Simulation summary

1. trigonal GaB5P6 (space group P3m1, #156), under biaxial strain of +3% in the (10-10) plane: r2SCAN near-Fermi-level density of states (DOS, window half-width ≈ 0.4 eV) 0.063 states/eV per atom, E_strained − E_unstrained 25.40 meV atom⁻¹, average in-plane normal stress (+ tensile, − compressive) 10.26 GPa